When the band of the Si-O stretch of OH bonded to Si (mixed with the motion of the slab's own bonds; 2 modes per cell) at the reacting site before the step O-H* + HfCl4 → O-HfCl3* + HCl on silylated α-cristobalite SiO2(101) (OSiMe3 coverage 2.4 nm⁻², OH coverage 2.4 nm⁻²) (computational cell 1.6 nm² in area) is calculated with DFT (PBEsol) (remark: one of several forms of this termination), the avg. bond length (stretching bonds) is 1.631 Å.